Computed values

CuIn2 (space group Fm-3m, No. 225); linear response in r²SCAN; λ: 0.32
Li2Ca3C4 (space group I4/mmm, No. 139); linear response in r²SCAN; λ: 0.55
hcp TcH; linear response in PBEsol; λ: 0.38
D022 TiAl3 (space group I4/mmm, No. 139); linear response in PBEsol; λ: 0.16
TiP (space group P63/mmc, No. 194); linear response in PBEsol; λ: 0.35
A15 Mo3Os (space group Pm-3n); linear response in PBEsol; λ: 1.35
WReB (space group Ima2, No. 46); linear response in PBEsol; λ: 0.72
CuAl2-type Ta2Ni; linear response in PBEsol; λ: 0.60
Hf2Nb4Ag (space group I4/mmm, No. 139); linear response in PBEsol; λ: 0.91
Zr2Ga3 (space group Fdd2, No. 43); linear response in r²SCAN; λ: 0.36
Ba2Al2GeSi (space group Imm2, No. 44); linear response in PBEsol; λ: 0.99
Li2PdBi (space group F-43m, No. 216); linear response in r²SCAN; λ: 0.57